{"compound": "hexagonal Fe2In3Zr3", "space_group": "P-62m", "method": "r2SCAN", "L* (CIELAB colour)": 76, "CIELAB a*": 0.00, "b* (CIELAB color)": 0.00, "C*ab": 0.00}
{"compound": "triclinic C16H19CrS2", "space_group": "P-1", "method": "r²SCAN+rVV10", "shortest C–H distance [Å]": 1.08, "C–C nearest-neighbor distance [Å]": 1.39, "shortest C–S distance [Å]": 1.75, "shortest Cr–C distance [Å]": 2.21}
{"compound": "hexagonal CaCs5F15Ni4", "space_group": "P63/mmc", "method": "r²SCAN+U", "E_above_hull [meV/atom]": 1, "theoretical density [g/cm3]": 4.80}
{"compound": "monoclinic PaRb2S6Sc2", "space_group": "C2/m", "method": "r²SCAN+rVV10", "average partial charge on rubidium by Bader partitioning [e]": 0.82, "average partial charge on scandium by Bader partitioning [e]": 1.88, "average partial charge on protactinium by Bader partitioning [e]": 2.24, "average partial charge on sulfur by Bader partitioning [e]": -1.28}
{"compound": "Mn2Rh3Ge", "space_group": "P-3m1", "method": "r2SCAN", "bulk elastic modulus [GPa]": 195}
{"compound": "monoclinic Co3CrO16P4", "space_group": "Pm", "method": "r²SCAN+U", "bulk elastic modulus [GPa]": 71}
{"compound": "Rb2MgGeTe4", "space_group": "I-42m", "method": "r²SCAN+rVV10", "Mg quadrupolar coupling constant CQ (absolute value) [MHz]": 3.19, "highest-frequency Mg NQR line [MHz]": 0.957, "Vzz at the Ge nucleus [×10²¹ V/m²]": -0.39, "asymmetry parameter of the electric field gradient at Ge": 0.00, "Ge quadrupolar coupling constant CQ (absolute value) [MHz]": 1.86, "highest-frequency Ge NQR line [MHz]": 0.310}
{"compound": "tetragonal BMg2Rh4Zn2", "space_group": "I4/mmm", "method": "r2SCAN", "average Bader volume of Mg [Å3]": 5.3, "average Bader volume of Rh [Å3]": 19.9, "average Bader volume of Zn [Å3]": 12.7, "average Bader volume of B [Å3]": 6.8}
{"compound": "trigonal BFSe", "space_group": "P3m1", "method": "r²SCAN+rVV10 shifted to the HSE06 gap", "ordinary index no at 589 nm (E ⊥ c)": 2.36, "refractive index for 589 nm light polarised parallel to the c-axis": 1.81}
{"compound": "C16H16N6", "space_group": "P21/c", "method": "r²SCAN+rVV10", "E_above_hull [meV/atom]": 168, "E_coh per atom [eV atom⁻¹]": 5.03, "theoretical density [g/cm3]": 1.50}
{"compound": "orthorhombic CaNi2Si", "space_group": "Cmcm", "method": "r2SCAN", "R at λ = 450 nm [%]": 49, "R at λ = 550 nm [%]": 54, "R at λ = 633 nm [%]": 55, "R at λ = 650 nm [%]": 55}
{"compound": "V3W(PO4)6", "space_group": "P1", "method": "r²SCAN+U", "V/N [Å3/atom]": 13.1}